DFT results

trigonal Sr2Mg6Zn3 [P31m, no. 157], neutral vacancy on the magnesium sublattice (8-fold site), 33-atom supercell, referenced to the pure elements by DFT-r2SCAN => formation energy 0.7 eV
tetragonal CsNa2CuO2 [I4/mmm, no. 139], neutral vacancy on the cesium sublattice, 30-atom supercell, referenced to the pure elements by DFT-HSE06 (remark: doubtful: it includes the strain energy of another functional's geometry) => formation energy 1.9 eV
Mg2ZrPt3 [P-3m1], neutral Pt vacancy (next to 5 Mg and 3 Zr), 36-atom cell, from the pure elements by PET-OMAD-S (machine-learned potential) => formation energy 1.7 eV
monoclinic In3Al2NP4 [Cm, no. 8], neutral interstitial indium, 30-atom supercell, referenced to the pure elements by DFT-PBEsol => formation energy 3.1 eV
ScSb3Se3Te3 [Cm], neutral Se interstitial, 30-atom cell, from the pure elements by PET-OMAD-S+D3(BJ) (machine-learned potential) => formation energy 1.7 eV
CoPtNi3Al3 [Pm], neutral Al vacancy (site 2 of 3), 24-atom cell, from the pure elements by DFT-r2SCAN => formation energy 3.2 eV
tetragonal GeNb2SiSb2 [P-4m2, no. 115], neutral interstitial germanium, 24-atom supercell, referenced to the pure elements by TM (remark: doubtful: it includes the strain energy of another functional's geometry) => formation energy 4.3 eV
monoclinic In2NP [Cm, no. 8], neutral vacancy on the phosphorus sublattice (site 2 of 3), 36-atom supercell, referenced to the pure elements by DFT-HSE06 (remark: doubtful: it includes the strain energy of another functional's geometry) => formation energy 1.5 eV
monoclinic HfNb2TiO8 [C2, no. 5], neutral vacancy on the niobium sublattice, 36-atom supercell, referenced to the pure elements by vdW-DF-C09 (remark: doubtful: it includes the strain energy of another functional's geometry) => formation energy 0.8 eV
tetragonal YHfNi [P4/nmm, no. 129], neutral interstitial yttrium, 24-atom supercell, referenced to the pure elements by DFT-r2SCAN => formation energy 2.3 eV
trigonal Hf2Ta2S5Se3 [P3m1, no. 156], neutral sulfur on the selenium site (site 2 of 3), 36-atom supercell, referenced to the pure elements by HSE06+D3(BJ) (remark: doubtful: it includes the strain energy of another functional's geometry) => formation energy -0.6 eV
cubic TaRhCuGa [F-43m, no. 216], neutral vacancy on the copper sublattice, 32-atom supercell, referenced to the pure elements by WC (remark: doubtful: it includes the strain energy of another functional's geometry) => formation energy 0.1 eV
In6P5As [C2], neutral As-on-P antisite (site 3 of 3), 36-atom cell, from the pure elements by DFT (LDA) => formation energy 0.0 eV
cubic AgAuSn [F-43m, no. 216], neutral interstitial tin, 24-atom supercell, referenced to the pure elements by PET-OMAD-S (machine-learned potential) => formation energy 0.9 eV
monoclinic Cs2RbInI4 [P2/m, no. 10], neutral vacancy on the indium sublattice, 32-atom supercell, referenced to the pure elements by DFT-PBEsol => formation energy 1.1 eV
monoclinic CsKIn2I4 [P2/m, no. 10], neutral cesium on the potassium site, 32-atom supercell, referenced to the pure elements by DFT-HSE06 => formation energy -0.2 eV
tetragonal SrRu2SiP [I4mm, no. 107], neutral oxygen at an interstitial site, 25-atom supercell, referenced to the pure elements by MS-PBEl (remark: doubtful: it includes the strain energy of another functional's geometry) => formation energy -3.3 eV
Ag2ZnSnS2Te2 [Fmm2], neutral Ag vacancy, 32-atom cell, from the pure elements by PBEsol+D3(BJ) (remark: doubtful: it includes the strain energy of another functional's geometry) => formation energy 0.1 eV
MgGeP2 [P-4m2], neutral P vacancy, 32-atom cell, from the pure elements by DFT-r2SCAN => formation energy 1.8 eV
trigonal NbVC [P3m1, no. 156], neutral niobium on the vanadium site (site 2 of 3), 36-atom supercell, referenced to the pure elements by r2SCAN+SOC => formation energy -0.1 eV
orthorhombic Pb3SnSe4 [Pmn2_1, no. 31], neutral lead on the selenium site (site 3 of 3), 32-atom supercell, referenced to the pure elements by DFT-r2SCAN (remark: doubtful) => formation energy 2.4 eV
orthorhombic Zn7S5Se2 [Imm2, no. 44], neutral vacancy on the sulfur sublattice (site 1 of 3), 28-atom supercell, referenced to the pure elements by r2SCAN+D3(BJ)-ATM => formation energy 4.2 eV
orthorhombic Ca5Zn2Sb [Fmmm, no. 69], neutral vacancy on the zinc sublattice (site 1 of 2), 32-atom supercell, referenced to the pure elements by PET-OMat-S (machine-learned potential) => formation energy 0.8 eV
trigonal Cd7HgS2Se6 [P3m1, no. 156], neutral mercury on the sulfur site (next to 3 Cd and 1 Hg), 32-atom supercell, referenced to the pure elements by GAM (remark: doubtful: it includes the strain energy of another functional's geometry) => formation energy 3.4 eV